DFT results

Q: What does HSE06 give for BrCl₂Cr [C2/m, no. 12]?
A: The calculated band gap is 3.3 eV.

Q: What does r²SCAN give for LaAgIn3 [C2/m]?
A: The calculated band gap is 0.0 eV.

Q: What does HSE06 give for As₂Ba₃O₈ [R3̄m, no. 166]?
A: The calculated band gap is 6.3 eV.

Q: What does HSE06 give for BaMg₂S₃ (barium magnesium sulfide) [Immm, no. 71]?
A: The calculated band gap is 2.9 eV.

Task: estimate the HSE06 result for C₁₃H₇Cl₃O₃ [P1̄, no. 2].
Answer: calculated band gap 3.1 eV

Experiment gives LaLuO3 (perovskite, Pnma) an optical gap of 5.6 eV.
Q: What does HSE06 give for LaLuO3 [R-3c]?
A: The calculated band gap is 5.7 eV.

Task: estimate the HSE06 result for CaBiCrO₅ (calcium bismuth chromium oxide) [P2₁/c, no. 14].
Answer: calculated band gap 2.2 eV

In experiments on VMoO5 (P4/n), the optical gap is 0.9 eV (direct allowed plot, lower of two edges, photoacoustic spectroscopy).
Q: What does HSE06 give for VMoO₅ (vanadium molybdenum oxide) [Cm, no. 8]?
A: The calculated band gap is 1.5 eV.

Task: estimate the HSE06 result for NaAcCr₂O₈ (sodium actinium chromium oxide) [I4̄m2, no. 119].
Answer: calculated band gap 3.8 eV

Task: estimate the HSE06 result for CeFeF₆ (cerium iron fluoride) [Fm3̄m, no. 225].
Answer: calculated band gap 2.1 eV

Task: estimate the HSE06 result for C₁₀H₄ClNO₂S₂ [Pnma, no. 62].
Answer: calculated band gap 1.7 eV

Q: What does r²SCAN give for VMoP (vanadium molybdenum phosphide) [Pnma, no. 62]?
A: The calculated band gap is 0.0 eV.

Task: estimate the HSE06 result for BaTaN₂ (barium tantalum nitride) [Cmce, no. 64].
Answer: calculated band gap 0.4 eV

Task: estimate the HSE06 result for C₁₄H₁₄O₅ [P1̄, no. 2].
Answer: calculated band gap 2.9 eV

Q: What does HSE06 give for K3TlNp2Se6 [C2/m]?
A: The calculated band gap is 1.1 eV.

Q: What does GW (G0W0@r2SCAN) give for As₂GeMg [I4̄2d, no. 122]?
A: The calculated band gap is 1.7 eV.